First-principles data

- Ba-Sr-Zn-In compound BaSrZn₂In₂ (space group Cm): r2SCAN+SOC density of states within about 0.4 eV of the Fermi energy 0.544 states/eV per atom, mixing enthalpy with respect to C2/m BaZnIn and C2/m SrZnIn 7.941 meV atom⁻¹